We ran r²SCAN on Nb₄NiAs (space group P4/mcc, No. 124) and found that its Nb-site Vzz is 4.21 ×10²¹ V/m², its ηQ(Nb) is 0.58, its absolute value of the nuclear quadrupole coupling constant of niobium is 32.5 MHz, its highest ν_NQR(Nb) is 5.27 MHz, its Ni-site Vzz is 5.12 ×10²¹ V/m² and its ηQ(Ni) is 0.00.